At the r2SCAN level, boron replacing nitrogen (BN) (site 2 of 2) in hexagonal ditantalum nitride (P-31m, no. 162) (1 in 9) shows a DOS near EF (about ±0.4 eV) of 0.296 states/eV per atom. At the HSE06 level, Pd substituting for Ag in ScAgGa (P-6m2) (25% Pd) shows a DOS near EF (about ±0.4 eV) of 0.403 states/eV per atom. According to WC, Ta substituting for Ca in CaIrAl4Si2 (P4/mmm) (1 in 4) has a DOS near EF (about ±0.4 eV) of 0.352 states/eV per atom. According to HSE06, ZrNb2N3 (R32) has a DOS near EF (about ±0.4 eV) of 0.261 states/eV per atom.